{"compound": "reaction Ru(C6H6)(chd)* + O* → Ru(C6H6)* + cyclo[CH(O)CH2CH2CHCHCH]* on Ru(10-15)", "system": "chd: 1,3-cyclohexadiene", "method": "harmonic transition-state theory on RPBE//rev-vdW-DF2", "remark": "only an estimate, as no saddle converged", "log10 of the forward rate coefficient in s⁻¹ per surface site at 200 °C, for unit coverages of the reactants": -5.8, "log10 of the forward rate coefficient in s⁻¹ per surface site at 300 °C, for unit coverages of the reactants": -2.4, "log10 of the forward rate coefficient in s⁻¹ per surface site at 400 °C, for unit coverages of the reactants": 0.1, "log10 k_b (s⁻¹ per site, unit coverages) at 300 °C": -9.4}
{"compound": "reaction NH3* + F* → NH2* + HF* on Mo(321) precovered with 7.2 F per nm²", "system": "supercell area of 1.11 nm²", "method": "harmonic transition-state theory on optB88-vdW//rev-vdW-DF2", "remark": "the same calculation in rev-vdW-DF2 missed its lab check on clean surfaces' barriers", "log10 of the forward rate coefficient in s⁻¹ per surface site at 200 °C, for unit coverages of the reactants": -1.5, "log10 of the forward rate coefficient in s⁻¹ per surface site at 300 °C, for unit coverages of the reactants": 0.9, "log10 of the forward rate coefficient in s⁻¹ per surface site at 400 °C, for unit coverages of the reactants": 2.6}